a bilayer of α-In2Se3 (fourfold side up) on α-In2Se3 (fourfold side down) sliding from AbBcA BcAaB to AbBcA CaBbC stacking, sites lettered from the bottom, anions in capitals by optB86b-vdW (remark: not checked against measurements; sensitive to the choice of valence shells; a change to the β form may be easier than sliding) → sliding barrier (out of AbBcA BcAaB stacking) 34.47 meV per unit cell, sliding barrier per area (out of AbBcA BcAaB stacking) 2.430 meV/Å², sliding barrier (out of AbBcA CaBbC stacking) 15.69 meV per unit cell